Q: What does r2SCAN meta-GGA give for Zn7V3O12(SO4)(OH)3 in P63mc?
A: The electron density-of-states effective mass is 7.1 m0, the effective density of states in the conduction band at room temperature is 4.8e+20 cm^-3, the energy offset of the second conduction band from the first is 0.23 eV, the effective hole mass is 1.7 m0, the density of states effective mass of holes is 1.7 m0 and the VB effective density of states at room temperature is 5.6e+19 cm^-3.

Q: What does r2SCAN meta-GGA give for LaYCu2O2Se2 in P4mm?
A: The electron density-of-states effective mass is 0.33 m0, the effective density of states in the conduction band at room temperature is 4.8e+18 cm^-3, the energy offset of the second conduction band from the first is 0.18 eV, the effective hole mass is 0.87 m0, the density of states effective mass of holes is 2.1 m0 and the VB effective density of states at room temperature is 7.9e+19 cm^-3.

Q: What does r2SCAN+rVV10 give for HgSbI in C2/m?
A: The electron density-of-states effective mass is 1.7 m0, the effective density of states in the conduction band at room temperature is 5.8e+19 cm^-3, the energy offset of the second conduction band from the first is 0.42 eV, the effective hole mass is 0.41 m0, the density of states effective mass of holes is 0.77 m0 and the VB effective density of states at room temperature is 1.7e+19 cm^-3.

Q: What does r2SCAN+rVV10 give for Rb3SrMg2Cl9 in P-3m1?
A: The electron density-of-states effective mass is 0.39 m0, the effective density of states in the conduction band at room temperature is 6.2e+18 cm^-3, the energy offset of the second conduction band from the first is 0.73 eV, the effective hole mass is 2.3 m0, the density of states effective mass of holes is 8.1 m0 and the VB effective density of states at room temperature is 5.8e+20 cm^-3.

Task: estimate the r2SCAN+U result for Ba4CaCu2V4F28 in C2.
Answer: electron density-of-states effective mass 16 m0, effective density of states in the conduction band at room temperature 1.6e+21 cm^-3, gap to the next-higher conduction band in the same spin channel 0.03 eV, energy separation to the opposite-spin conduction band minimum 0.74 eV, density of states effective mass of holes 20 m0 and VB effective density of states at room temperature 2.3e+21 cm^-3

Task: estimate the r2SCAN+rVV10 result for C14H9BrN4O in C2/m.
Answer: electron density-of-states effective mass 4.4 m0, effective density of states in the conduction band at room temperature 2.3e+20 cm^-3, energy offset of the second conduction band from the first 0.14 eV, effective hole mass 4.0 m0, density of states effective mass of holes 6.8 m0 and VB effective density of states at room temperature 4.5e+20 cm^-3

Q: What does r2SCAN meta-GGA give for Li4Tb3TmSe8 in R-3m?
A: The electron density-of-states effective mass is 0.79 m0, the effective density of states in the conduction band at room temperature is 1.8e+19 cm^-3, the energy offset of the second conduction band from the first is 0.02 eV, the effective hole mass is 0.77 m0, the density of states effective mass of holes is 2.1 m0 and the VB effective density of states at room temperature is 7.8e+19 cm^-3.

Q: What does r2SCAN+rVV10 give for K5BrCl4 in R-3m?
A: The electron density-of-states effective mass is 0.43 m0, the effective density of states in the conduction band at room temperature is 7.1e+18 cm^-3, the energy offset of the second conduction band from the first is 0.44 eV, the effective hole mass is 4.3 m0, the density of states effective mass of holes is 5.5 m0 and the VB effective density of states at room temperature is 3.3e+20 cm^-3.

Q: What does r2SCAN meta-GGA give for cubic trimagnesium diphosphide?
A: The electron density-of-states effective mass is 0.54 m0, the effective density of states in the conduction band at room temperature is 9.9e+18 cm^-3, the energy offset of the second conduction band from the first is 0.00 eV, the effective hole mass is 1.3 m0, the density of states effective mass of holes is 4.4 m0 and the VB effective density of states at room temperature is 2.3e+20 cm^-3.

Q: What does r2SCAN+rVV10 give for Cs4Sm3TmSe8 in R-3m?
A: The electron density-of-states effective mass is 0.96 m0, the effective density of states in the conduction band at room temperature is 2.3e+19 cm^-3, the energy offset of the second conduction band from the first is 0.01 eV, the effective hole mass is 0.74 m0, the density of states effective mass of holes is 1.5 m0 and the VB effective density of states at room temperature is 4.6e+19 cm^-3.

Task: estimate the r2SCAN meta-GGA result for TlAgMg2F6 in Fm-3m.
Answer: electron density-of-states effective mass 0.85 m0, effective density of states in the conduction band at room temperature 2e+19 cm^-3, energy offset of the second conduction band from the first 4.88 eV, effective hole mass 1.5 m0, density of states effective mass of holes 8.6 m0 and VB effective density of states at room temperature 6.3e+20 cm^-3

Q: What does r2SCAN+rVV10 give for RbTeS3 in P-1?
A: The electron density-of-states effective mass is 1.2 m0, the effective density of states in the conduction band at room temperature is 3.3e+19 cm^-3, the energy offset of the second conduction band from the first is 0.28 eV, the effective hole mass is 3.6 m0, the density of states effective mass of holes is 7.3 m0 and the VB effective density of states at room temperature is 4.9e+20 cm^-3.

Q: What does r2SCAN+rVV10 give for ScPuCl5 in C2/c?
A: The electron density-of-states effective mass is 3.0 m0, the effective density of states in the conduction band at room temperature is 1.3e+20 cm^-3, the gap to the next-higher conduction band in the same spin channel is 0.00 eV, the energy separation to the opposite-spin conduction band minimum is 0.21 eV, the effective hole mass is 5.9 m0 and the density of states effective mass of holes is 5.6 m0.

Q: What does r2SCAN meta-GGA give for KLiWO4 in Cc?
A: The electron density-of-states effective mass is 1.1 m0, the effective density of states in the conduction band at room temperature is 2.9e+19 cm^-3, the energy offset of the second conduction band from the first is 0.11 eV, the effective hole mass is 8.8 m0, the density of states effective mass of holes is 9.3 m0 and the VB effective density of states at room temperature is 7.1e+20 cm^-3.

Task: estimate the r2SCAN meta-GGA result for AgZnVO4 in I-4.
Answer: electron density-of-states effective mass 1.6 m0, effective density of states in the conduction band at room temperature 5.2e+19 cm^-3, energy offset of the second conduction band from the first 0.65 eV, effective hole mass 7.7 m0, density of states effective mass of holes 27 m0 and VB effective density of states at room temperature 3.5e+21 cm^-3

Task: estimate the r2SCAN+rVV10 result for Rb2TcI2Cl4 in I4/mmm.
Answer: electron density-of-states effective mass 14 m0, effective density of states in the conduction band at room temperature 1.3e+21 cm^-3, gap to the next-higher conduction band in the same spin channel 0.00 eV, effective hole mass 1.5 m0, density of states effective mass of holes 3.0 m0 and VB effective density of states at room temperature 1.3e+20 cm^-3

Q: What does r2SCAN meta-GGA give for cesium hexafluoroniobate(V) in R-3?
A: The electron density-of-states effective mass is 31 m0, the effective density of states in the conduction band at room temperature is 4.2e+21 cm^-3, the energy offset of the second conduction band from the first is 0.00 eV, the effective hole mass is 33 m0, the density of states effective mass of holes is 45 m0 and the VB effective density of states at room temperature is 7.7e+21 cm^-3.

Task: estimate the r2SCAN+rVV10 result for C18H15AgN4O4 in P-1.
Answer: electron density-of-states effective mass 11 m0, effective density of states in the conduction band at room temperature 9.4e+20 cm^-3, energy offset of the second conduction band from the first 0.11 eV, effective hole mass 11 m0, density of states effective mass of holes 7.6 m0 and VB effective density of states at room temperature 5.3e+20 cm^-3

Task: estimate the r2SCAN meta-GGA result for Rb6CdF8 in Fm-3m.
Answer: electron density-of-states effective mass 0.57 m0, effective density of states in the conduction band at room temperature 1.1e+19 cm^-3, energy offset of the second conduction band from the first 2.09 eV, density of states effective mass of holes 44 m0, VB effective density of states at room temperature 7.4e+21 cm^-3 and valence-band separation Ev1 − Ev2 0.00 eV

Q: What does r2SCAN meta-GGA give for LiCm2HO3 in Immm?
A: The electron density-of-states effective mass is 0.98 m0, the effective density of states in the conduction band at room temperature is 2.4e+19 cm^-3, the gap to the next-higher conduction band in the same spin channel is 0.81 eV, the effective hole mass is 1.6 m0, the density of states effective mass of holes is 3.6 m0 and the VB effective density of states at room temperature is 1.7e+20 cm^-3.

Task: estimate the r2SCAN meta-GGA result for calcium hexaluminate in P63mc.
Answer: electron density-of-states effective mass 0.45 m0, effective density of states in the conduction band at room temperature 7.6e+18 cm^-3, energy offset of the second conduction band from the first 0.08 eV, effective hole mass 1.8 m0, density of states effective mass of holes 2.6 m0 and VB effective density of states at room temperature 1.1e+20 cm^-3

Q: What does r2SCAN meta-GGA give for SrPdPuO6 in P-31c?
A: The electron density-of-states effective mass is 24 m0, the effective density of states in the conduction band at room temperature is 3e+21 cm^-3, the gap to the next-higher conduction band in the same spin channel is 0.00 eV, the effective hole mass is 44 m0, the density of states effective mass of holes is 18 m0 and the VB effective density of states at room temperature is 2e+21 cm^-3.

Task: estimate the r2SCAN meta-GGA result for NdAuO3 in Pbcm.
Answer: electron density-of-states effective mass 8.3 m0, effective density of states in the conduction band at room temperature 6e+20 cm^-3, energy offset of the second conduction band from the first 0.00 eV, effective hole mass 1.7 m0, density of states effective mass of holes 3.6 m0 and VB effective density of states at room temperature 1.7e+20 cm^-3

Task: estimate the r2SCAN meta-GGA result for LiCr5Se8 in Cm.
Answer: electron density-of-states effective mass 2.8 m0, effective density of states in the conduction band at room temperature 1.2e+20 cm^-3, gap to the next-higher conduction band in the same spin channel 0.09 eV, energy separation to the opposite-spin conduction band minimum 0.59 eV, effective hole mass 2.9 m0 and density of states effective mass of holes 4.4 m0

Q: What does r2SCAN meta-GGA give for Na2LiTlF6 in P21/c?
A: The electron density-of-states effective mass is 0.87 m0, the effective density of states in the conduction band at room temperature is 2e+19 cm^-3, the energy offset of the second conduction band from the first is 0.88 eV, the effective hole mass is 11 m0, the density of states effective mass of holes is 19 m0 and the VB effective density of states at room temperature is 2e+21 cm^-3.

Q: What does r2SCAN meta-GGA give for PbTiTeO6 in P-31c?
A: The electron density-of-states effective mass is 0.75 m0, the effective density of states in the conduction band at room temperature is 1.6e+19 cm^-3, the energy offset of the second conduction band from the first is 0.15 eV, the effective hole mass is 0.70 m0, the density of states effective mass of holes is 0.71 m0 and the VB effective density of states at room temperature is 1.5e+19 cm^-3.

Task: estimate the r2SCAN meta-GGA result for EuCuScSeS2 in Cmcm.
Answer: electron density-of-states effective mass 1.4 m0, effective density of states in the conduction band at room temperature 4.1e+19 cm^-3, gap to the next-higher conduction band in the same spin channel 0.13 eV, energy separation to the opposite-spin conduction band minimum 0.01 eV, effective hole mass 30 m0 and density of states effective mass of holes 13 m0

Q: What does r2SCAN meta-GGA give for zircon dysprosium orthovanadate?
A: The electron density-of-states effective mass is 1.2 m0, the effective density of states in the conduction band at room temperature is 3.3e+19 cm^-3, the energy offset of the second conduction band from the first is 0.61 eV, the effective hole mass is 4.2 m0, the density of states effective mass of holes is 6.3 m0 and the VB effective density of states at room temperature is 4e+20 cm^-3.

Task: estimate the r2SCAN+U result for CuMnV4O12 in C2.
Answer: electron density-of-states effective mass 2.8 m0, effective density of states in the conduction band at room temperature 1.2e+20 cm^-3, gap to the next-higher conduction band in the same spin channel 1.18 eV, energy separation to the opposite-spin conduction band minimum 1.40 eV, effective hole mass 18 m0 and density of states effective mass of holes 12 m0

Q: What does r2SCAN meta-GGA give for K5BrO6 in C2/m?
A: The electron density-of-states effective mass is 0.65 m0, the effective density of states in the conduction band at room temperature is 1.3e+19 cm^-3, the energy offset of the second conduction band from the first is 3.37 eV, the effective hole mass is 12 m0, the density of states effective mass of holes is 21 m0 and the VB effective density of states at room temperature is 2.5e+21 cm^-3.

Task: estimate the r2SCAN+rVV10 result for TlScTe2 in R-3m.
Answer: electron density-of-states effective mass 3.4 m0, effective density of states in the conduction band at room temperature 1.6e+20 cm^-3, energy offset of the second conduction band from the first 0.43 eV, effective hole mass 0.19 m0, density of states effective mass of holes 0.20 m0 and VB effective density of states at room temperature 2.3e+18 cm^-3

Task: estimate the r2SCAN meta-GGA result for CaNb2O4 in Pbcm.
Answer: electron density-of-states effective mass 2.1 m0, effective density of states in the conduction band at room temperature 7.9e+19 cm^-3, energy offset of the second conduction band from the first 0.05 eV, effective hole mass 0.71 m0, density of states effective mass of holes 0.70 m0 and VB effective density of states at room temperature 1.5e+19 cm^-3